r2SCAN+rVV10 predicts that rocksalt thulium bismuthide has a N(EF) including spin-orbit coupling of 0.14 per eV per atom.